Calculated properties

WC-type TaC in P-6m2, (11-20) surface, 4.5 Å film / PBE / electron work function: 4.17 eV; vs measured: TaC (Fm-3m): work function = 3.8 eV
Sn2GeSiO8 in C2, point defect Ge_Sn^×, 24-atom supercell, referenced to the pure elements / PET-MAD-S 1.6 (machine-learned potential) / defect formation energy: -0.85 eV
InGaAl2O6 in R3 / PBEsol / calculated density: 5.654 g/cm³ / mean distance to the closest neighbouring atom: 1.922 angstrom / unit-cell parameter a: 5.035 angstrom / cell length c: 13.43 angstrom / mean nearest-neighbour (NN) distance of gallium for a coordination number of 6: 2.009 angstrom / mean nearest-neighbour (NN) distance of indium for a coordination number of 6: 2.172 angstrom
Hf3Si3N8 in Imm2 / PBEsol / m_e*: 0.52 mₑ
carbon (C) in Fd-3m, (110) face, hydrogen-terminated film, 10.1 Å thick / GLLB-SC / calculated bandgap energy: 5.14 eV; vs measured: bulk C (diamond, Fd-3m): band gap = 5.5 eV (bulk)
Ge2SeS, sheet / PBEsol / calculated bandgap energy: 1.03 eV
HfSn3O8(010) in Cmmm, 10.3-Å-thick slab / HSE06@PBE / ionisation energy: 8.51 eV
WMo2(001) in Fmmm, 20.0-Å-thick slab / PBEsol / electron work function: 4.62 eV